Computed values

## Ba2YAg5S6 [C2/m]
r²SCAN+SOC results
largest principal value of the undoped σ/τ tensor at 900 K: 0.00041 ×10¹⁸ per Ω m s
second-largest eigenvalue of the σ/τ tensor at zero doping and 900 K: 0.00018 ×10¹⁸ per Ω m s
intrinsic conductivity per relaxation time σ/τ at 900 K along the least conductive axis: 7e-05 ×10¹⁸ per Ω m s